{"formula": "Si(100)-(2×1) surface with one NH2 and one H per dimer and all NH2 groups aligned on one side of the row", "case": "reaction N-H* + Ru(tmm)(CO)3 → N-Ru(CO)3(tmm·H)* (Ru(tmm)(CO)3 = tricarbonyl(trimethylenemethane)ruthenium), 10 Pa gas pressure, 1.18 nm² cell", "xc": "transition-state theory on optB88-vdW//r²SCAN+rVV10", "remark": "r2SCAN+rVV10 missed its lab check on sticking probabilities; the product can fall back, so it assumes a further step that takes 1 s; the saddle may be that of another motion; with estimated vibrations", "log10 of the net rate per site in s⁻¹, ignoring competing reactions (150 °C)": -12.7, "log10 of the net rate per site in s⁻¹, ignoring competing reactions (250 °C)": -13.0, "log10 of the net rate per site in s⁻¹, ignoring competing reactions (350 °C)": -13.2, "log10 of the net rate per site in s⁻¹, ignoring competing reactions (450 °C)": -13.4}
{"formula": "bare tungsten(110)", "case": "reaction MoCl5 → MoCl4* + Cl* at a full inhibitor layer of FC6H4NH2 (bound by FC6H4NH2 → C6H5NF* + ½ H2; 2.7 per nm²), less one molecule per cell,, 10 Pa gas pressure, 1.48 nm² cell", "xc": "transition-state theory on r²SCAN+rVV10", "remark": "not checked against measurements; the inhibitors move aside, over an unknown barrier; with estimated vibrations", "Arrhenius activation energy of the reaction from the adsorbed state (400 °C) [eV]": 0.35, "log10 of the prefactor of the reaction from the adsorbed state in s⁻¹ (400 °C)": 13.2, "log10 of the rate constant of the reaction from the adsorbed state in s⁻¹ (400 °C)": 10.6, "log10 of the reverse rate constant in s⁻¹ (400 °C)": 2.3, "log10 of the reaction probability per collision (400 °C)": 0.0}